Crystal & System & Functional & Remark & H–O separation at the saddle point for the bond that forms [Å] & O–H separation at the saddle point for the bond that breaks [Å] & Shorter of the two scissile oxygen–hafnium bond distances at the transition state [Å] & Oxygen–hafnium distance in the transition state for the longer of the two such bonds broken in the reaction [Å] & Lower bound on the imaginary frequency of the transition state [1/cm] \\
\hline
amorphous HfO2 with 6.7 OH/nm² & reaction C8H11O3Si* + H* → C8H12O3Si at a full inhibitor layer of trimethoxy(phenyl)silane (bound by SiPh(OMe)3 + H* → SiC8H11O2* + CH4O; 2.5 per nm²), surface cell area 1.19 nm² & r²SCAN+rVV10 & an unconfirmed saddle; one patch of a glass that a learned potential made & 1.57 & 1.02 & 2.78 & 3.28 & 26 \\